First-principles data

With DD-RSH-CAM, we obtain for Ba incorporated on the Ge sublattice in zinc-blende GeSi a shortest Ba–Si bond length, q = 0 of 2.85 Å, a Δr(Ba) from the lattice site, q = 0 of 1.32 Å, a shortest Ba–Si bond length, q = -1 of 3.06 Å, a Δr(Ba) from the lattice site, q = -1 of 1.30 Å, a shortest Ba–Si bond length, q = -2 of 3.06 Å and a Δr(Ba) from the lattice site, q = -2 of 1.28 Å.